{"compound": "OH* dissociation to H* and O* on the Si-terminated TaSi₂(101̄2) surface", "method": "harmonic transition-state theory on rev-vdW-DF2", "remark": "this method missed its lab check on barriers", "log₁₀ of the forward rate constant kf (s⁻¹) at 200 °C": 6.6, "log₁₀ of the forward rate constant kf (s⁻¹) at 300 °C": 7.7, "log₁₀ of the forward rate constant kf (s⁻¹) at 400 °C": 8.5}
{"compound": "interstitial Mg atom in a-SiO₂ with an OH:Si ratio of 1:6", "system": "lowest-energy site per supercell, averaged over supercells", "method": "HSE06 on r2SCAN geometries", "remark": "not checked against measurements; the glass is a bond-switching model", "(+2/0) charge transition level above the VBM [eV]": 4.27}
{"compound": "solid-phase Ta₂Cl₁₀", "system": "crystal of discrete molecules packed in C2/m, 3 f.u. in the primitive cell", "method": "rev-vdW-DF2", "remark": "this method missed its lab check on differences between like compounds; melting and decomposition are ignored; this functional's sublimation energies depend on the pseudopotentials", "log₁₀(P_sat/Pa) at 25 °C": 0.2, "log₁₀(P_sat/Pa) at 75 °C": 2.3, "log₁₀(P_sat/Pa) at 125 °C": 3.8, "T_sub at a vapor pressure of 1 Torr [K]": 344}
{"compound": "AlClI2 adsorbed on Al-terminated Al3Ta(110)", "method": "rev-vdW-DF2", "ΔZPE_ads [eV]": 0.01, "Bader net charge Q_ads [e]": -0.98, "ΔΦ upon adsorption (1 adsorbate per 1.4 nm²) [eV]": 0.34, "maximum harmonic vibrational wavenumber of the adsorbate [cm⁻¹]": 321}
{"compound": "the aqueous cleavage of the Si-O bond of Si(OH)3-OTi(OH)3 (a cluster model of a silicate of Ti) by water", "system": "3 further explicit waters, in pure water, associative path", "method": "ωB97M-V/C-PCM//B3LYP-D4", "remark": "this method missed its lab check; in ωB97M-V/SMD it lies below a neighboring minimum, so is no barrier from that side; includes the metal's uptake of water; the metal may hold too few waters; forms with a further bridge, which can be much lower, were left out", "G_rel of the Si–O bond-forming, H-transfer transition state TS1 (25 °C, zero at separated reactants) [kJ mol⁻¹]": 57.2, "free energy of the second transition state (Si–O bond breaking) relative to the isolated reactants at 25 °C [kJ mol⁻¹]": 68.8}
{"compound": "α-AlF3(01-12) with one added AlF3 unit", "system": "ligand transfer F* + HBr → Br* + HF, which hands Br to the added Al atom (originally bonded to 5 F), 1.92 nm² cell", "method": "r2SCAN+rVV10", "remark": "this method missed its lab check on barriers; the barrier may be largely the molecule's release from another site", "activation energy from the adsorbed state [eV]": 1.58, "ETS − E_separated reactants [eV]": 0.57, "Ea,rev (from the adsorbed products) [eV]": 0.48}
{"compound": "model Ru native oxide: disordered RuO₂ overlayer on Ru(0001), 3.8 OH per nm²", "system": "reaction Ru(tmm)(CO)3 → C7H5O3Ru* + H* (by C-H scission; Ru(tmm)(CO)3 = tricarbonyl(trimethylenemethane)ruthenium), 1.57 nm² surface unit cell", "method": "RPBE//r2SCAN+rVV10", "remark": "r2SCAN+rVV10 missed its lab check on barriers; its electronic state is in doubt; one patch of a glass that a learned potential made", "energy of the transition state with respect to the separated reactants [eV]": 2.33}
{"compound": "the first transition state in the aqueous cleavage of the Si-F bond of Si(SiH3)3-F (a cluster model of silicon after a halogen's etch) by OH⁻", "system": "4 further explicit waters, etchant at 1 mol/L, associative path; at this point: Si-O forms and H transfer", "method": "B3LYP-D4/C-PCM", "Si(central)–F(leaving) bond length [angstrom]": 1.696, "absolute value of the imaginary frequency [cm⁻¹]": 149, "d(Si–O) of the forming bond [angstrom]": 2.457, "angle of the bond being formed to the leaving-group bond [degrees]": 179}
{"compound": "monoclinic (P21/c) Hf0.5Zr0.5O2 with Gd on 12.5% of the cation sites and Nb on 12.5% of the cation sites", "system": "stress-free, one quasi-random Hf12Zr12Gd4Nb4O64 cell", "method": "LDA", "mean static dielectric constant at fixed strain": 20.2, "ε_min^S (static, smallest principal value)": 16.1, "median principal value of the static relative permittivity tensor, constant strain": 21.2, "maximum principal value of the clamped static dielectric tensor (constant strain)": 23.4}
{"compound": "the gas-phase reaction AuMe(thf) → AuMe + THF", "system": "thf: tetrahydrofuran", "method": "a collision-limit estimate on ωB97M(2)//PBE0-D3(BJ)", "remark": "not checked against measurements", "upper-limit estimate of log10(k∞ / s⁻¹) at T = 200 °C": 7.1, "upper-limit estimate of log10(k∞ / s⁻¹) at T = 300 °C": 8.9, "upper-limit estimate of log10(k∞ / s⁻¹) at T = 400 °C": 10.2}
{"compound": "YAu₂", "space_group": "I4/mmm, #139", "method": "TASK", "remark": "not checked against measurements", "total Fermi surface area, summed over both spins [Å⁻²]": 19.8, "vF (Fermi-surface average) [×10⁵ m/s]": 8.35, "N(EF) [states/(eV atom)]": 0.332}
{"compound": "appearance of I⁺ from gaseous YI₃ under electron impact (co-products: YI₂ + 2 e⁻)", "method": "ωB97M-V//ωB97X-D3(BJ)", "remark": "not checked against measurements; includes a large, rough spin-orbit shift", "thermodynamic energy threshold E_thr at 0 K [eV]": 14.15}
{"compound": "freestanding ZrO₂ membrane with (001) faces and 6 cation layers, derived from the tetragonal P42/nmc polymorph", "system": "planes indexed in a 3.6 × 3.6 × 5.2 Å lattice, strained by +3% along both in-plane axes, bare surfaces, constrained to retain its symmetry", "method": "r2SCAN+rVV10", "remark": "not checked against measurements; keeps its phase only while its symmetry is held", "interlayer spacing between cation layers 1 and 2 (numbered from the surface, averaged over both faces) [angstrom]": 2.609, "interlayer spacing between cation layers 2 and 3 (numbered from the surface, averaged over both faces) [angstrom]": 2.600, "interlayer spacing between cation layers 3 and 4 (numbered from the surface, averaged over both faces) [angstrom]": 2.592}
{"compound": "gas-phase ion-pair formation e⁻ + BMe2(NMe3) → BMe2⁻ + NMe3⁺ + e⁻", "method": "CCSD(T)//ωB97X-D3(BJ)", "remark": "not checked against measurements", "thermodynamic energy threshold E_thr at 0 K [eV]": 8.78}
{"compound": "CuAl₂", "space_group": "I4/mcm, #140", "system": "I bound to the Al vacancy, I with 4 Cu and 11 Al neighbors, incl. vacancy formation, μ_I from HI with H₂ released, μ_Al from pure Al", "method": "PBEsol on rescaled r2SCAN geometries", "remark": "not checked against measurements", "solution energy without ZPE correction [eV]": 2.11, "E_sol incl. r2SCAN ZPE [eV]": 2.12}
{"compound": "zinc-blende AlP", "space_group": "F-43m", "system": "C on P's site, charge -1, no free-carrier scattering, 1e20 defects/cm³", "method": "HSE06 (partly with r2SCAN force constants) + T-matrix and Boltzmann transport", "remark": "the same calculation in r2SCAN missed its lab check on dopants that give free carriers; the defect's scattering is probably a little low", "phonon thermal conductivity degradation (T = 300 K) [%]": 32, "Δ(1/κ) at 300 K [m K/kW]": 4.5}
{"compound": "bare Cu(111)", "system": "reaction CF3C2H4SH → C3H4F3S* + H* (by C-H scission), 0.88 nm² cell, gas at 10 Pa", "method": "transition-state theory on rev-vdW-DF2//r2SCAN+rVV10", "remark": "this method missed its lab check on sticking probabilities; with estimated vibrations", "lg(k/s⁻¹) for the reaction starting from the adsorbed state, 250 °C": -0.4}
{"compound": "polar orthorhombic (Pca21) Hf0.5Zr0.5O2 with W on 12.5% of the cation sites and compensating vacancies on 6.25% of the cation sites", "system": "stress-free, one quasi-random Zr14Hf12W4O64 cell, single domain, axis 1 the long one and 3 along the polarization as counted from fluorite", "method": "LDA", "remark": "not checked against measurements", "e31 [C/m²]": -3.25, "e32 [C/m²]": -1.44, "e15 [C/m²]": -0.51, "e24 [C/m²]": 0.27}
{"compound": "surface reaction AlH(CH₃)₂Br* → Al(CH₃)₂Br* + H* on the Al-terminated γ-TiAl(110) surface", "method": "r2SCAN+rVV10//rev-vdW-DF2", "remark": "this method puts whole depositions too far uphill; a bond is so stretched that an adsorbate may be little more than its pieces; the slab's lower magnetic state isn't used", "reaction energy with each species adsorbed separately [eV]": -0.45}
{"compound": "non-crystalline TiO₂ with 4.1 surface OH groups per square nanometer", "system": "H2 adsorbed on a full inhibitor layer of butylphosphonic acid (bound by BuPO3H2 + OH* → PC4H10O3* + H2O; 3.4 per nm²), 1.46 nm² surface unit cell", "method": "HSE06-D3(BJ)//r2SCAN+rVV10", "remark": "r2SCAN+rVV10 missed its lab check on layers' densities and losses; one patch of a glass that a learned potential made", "molecular adsorption energy, E(surface + molecule) − E(surface) − E(molecule) [eV]": -0.11}
{"compound": "diamond cubic Si", "space_group": "Fd-3m", "system": "interstitial H, charge -1, no free-carrier scattering, 1e20 defects/cm³", "method": "PBEsol (partly with r2SCAN force constants) + T-matrix and Boltzmann transport", "remark": "the same calculation in r2SCAN missed its lab check on dopants that give free carriers; from a small supercell, whose images affect the defect strongly", "phonon thermal conductivity at 300 K including only the defect's force-constant perturbation and not its mass [W/mK]": 99.0}
{"compound": "isolated neutral S–V atom pair", "system": "lowest-energy electronic solution found, vs. two non-interacting atoms", "method": "scalar-relativistic LDA", "remark": "not checked against measurements", "pair potential V(r) at r = 0.2 Å [eV]": 7138.8, "pair potential V(r) at r = 0.25 Å [eV]": 4579.6, "pair potential V(r) at r = 0.3 Å [eV]": 3031.5, "pair potential V(r) at r = 0.35 Å [eV]": 2059.7, "pair potential V(r) at r = 0.4 Å [eV]": 1451.2, "pair potential V(r) at r = 0.45 Å [eV]": 1055.3}
{"compound": "gaseous SiH2Br", "system": "name: bromosilyl radical", "method": "ωB97M-V//ωB97X-D3(BJ)", "E(cation//cation) − E(cation//neutral) [eV]": -0.94, "energy of the relaxed anion relative to the anion at the neutral geometry [eV]": -0.72}
{"compound": "added hydrogen atom in amorphous Ir₄₅Ta₅₅", "system": "one simulated sample, most stable site, local environment of Ta at 1.90, 1.94, 1.97 and 2.29 Å, neglecting zero-point motion", "method": "RPBE on rescaled r2SCAN geometries", "remark": "the same calculation in r2SCAN missed its lab check on diffusion barriers; a learned potential made the glass", "solution energy per atom at the most stable site relative to H₂ gas [eV]": -0.19}